Crystal, Symmetry, System, Theory, Remark, Log10 of the diffusivity in m²/s (100 °C), Log10 of the diffusivity in m²/s (400 °C), Log10 of the diffusivity in m²/s (800 °C), Activation energy of diffusion (Arrhenius slope at 400 °C) [eV], Log10 of the diffusion prefactor D0 in m²/s (400 °C)
nickel disilicide, Fm-3m, "diffusion of interstitial He, on the way He takes a site of Si and pushes that atom out", RPBE + harmonic transition-state theory on rescaled r2SCAN geometries and vibrations, not checked against measurements; a lower path may have been missed, -44.7, -27.1, -18.9, 2.93, -5.2